compound, space group, case, functional, remark, result
indium gallium zinc oxide (InGaZnO4), P2/m, "oxygen vacancy next to a zinc antisite on the gallium site (VO–ZnGa), cation-ordered structure, lowest-energy configuration for each charge state", DD-r²SCAN, not checked against measurements, transition level ε(+1/−1) measured from the VBM 3.53 eV; linear pressure coefficient of ε(+1/-1) − E_VBM -24 meV/GPa; d[EC − ε(+1/-1)]/dP 47 meV/GPa
"dissociative electron ionisation of an isolated TaOI molecule into TaO⁺, atomic iodine and 2 outgoing electrons", -, -, PBE0-D3(BJ)//ωB97X-D3(BJ), "not checked against measurements; includes a large, rough spin-orbit shift; a ground state's spin is unsure", thermodynamic threshold energy at 0 K 10.95 eV
Sc-terminated ScSi(010) slab with Cu substituted at one Sc site 4.8 Å below the surface, -, "axes c < a < b, Cu relaxes off the site", BEEF-vdW on rescaled rev-vdW-DF2 geometries, "the same calculation in rev-vdW-DF2 missed its lab check on pure metals; run without spin, though it may be magnetic", "E_sub (Cu replacing Sc, solid Cu and Sc as references) 2.59 eV"
gaseous TiF2(NH3), -, name: amminedifluorotitanium, ωB97X-D3(BJ), -, Hirshfeld charge q(Ti) 0.38 e; net charge on each F atom from Hirshfeld population analysis -0.34 e; sum of Hirshfeld atomic charges over the NH3 ligand 0.30 e; Hirshfeld spin population ρ_spin(Ti) 1.92; Hirshfeld Nα − Nβ for each F atom 0.01; NH3 Hirshfeld spin population 0.07
CO* on Al-terminated θ-CuAl2(001), -, -, detailed balance with unit sticking on optB88-vdW//rev-vdW-DF2, the same calculation in rev-vdW-DF2 missed its lab check on binding energies, log₁₀ of the desorption rate coefficient in s⁻¹ at 200 °C 7.9; log₁₀ of the desorption rate coefficient in s⁻¹ at 300 °C 9.5; log₁₀ of the desorption rate coefficient in s⁻¹ at 400 °C 10.5
Al(OH)F(H2O)-OAl(OH)2(H2O)(aq), -, "before any attack on the bond shown by the dash, its lowest tautomer has a proton moved", B3LYP-D4/C-PCM, -, Al-O bond distance (bond to the leaving group) 1.831 Å
"aqueous conversion of [Co(SO4)2(H2O)4]²⁻ (octahedral, quartet, ligand bound by 2 sulfuryl O) to [Co(SO4)2(H2O)3]²⁻ (octahedral, quartet, ligand bound by 3 sulfuryl O)", -, "balanced by liquid water; ligand, in any protonation state: sulfate", LC-ωPBE-D3(BJ)/SMD//B3LYP-D4 with no outer waters, not checked against measurements, standard Gibbs energy change at 25 °C -0.5 kJ mol⁻¹
monoclinic HfO2, P21/c, "Se on O's site, charge +2, on the O site with 3 Hf at 2.04 to 2.14 Å", DFT-r2SCAN, such values missed their lab check, "initial-state ΔBE(O 1s) vs. defect-free crystal (single atom at r = 3.0 Å from defect center) 0.34 eV; initial-state ΔBE(O 1s) vs. defect-free crystal (single atom at r = 3.3 Å from defect center) 0.23 eV; initial-state O 1s core-level binding-energy shift relative to the perfect crystal (single atom 3.4 Å from the defect center, lower value of the 2 inequivalent sites at that distance) 0.35 eV; initial-state chemical shift of the oxygen 1s binding energy, referenced to the perfect lattice, for the atom with the higher value of 2 distinct kinds lying 3.4 Å from the centre of the defect 0.43 eV; initial-state ΔBE(O 1s) vs. defect-free crystal (single atom at r = 3.8 Å from defect center) 0.61 eV; initial-state ΔBE(O 1s) vs. defect-free crystal (single atom at r = 4.2 Å from defect center) 0.73 eV"